DFT results

DFT-PBEsol run on hcp Ru symmetric tilt grain boundary with boundary plane (202̄1) and tilt axis [12̄10], pulled along its normal at 0 K with the lateral lattice held, 44-site bicrystal 2.7 Å across at its narrowest with boundaries 13 Å apart, 450 eV cutoff (remark: not checked against measurements; usually a few % past an instability) finished: peak normal stress σ_max in an ab initio tensile test = 39.3 GPa
RPBE run on fcc Cu Σ5(210)[001] STGB (Au on a host site at the boundary), one Au atom per 0.14 nm² of boundary, pulled along its normal at 0 K with the lateral lattice held, 30-site bicrystal 3.6 Å across at its narrowest with boundaries 12 Å apart (remark: not checked against measurements; usually a few % past an instability) finished: peak normal stress σ_max in an ab initio tensile test = 14.6 GPa